{"compound": "monoclinic Ag7InO4", "space_group": "P2/m", "method": "DFT-PBE", "remark": "doubtful: the gap is so narrow that the bands may be inverted", "effective mass of electrons [m0]": 0.78}
{"compound": "tetragonal Al2MnTe4", "space_group": "I-42m", "method": "DFT-PBEsol", "effective mass of electrons [m0]": 0.70}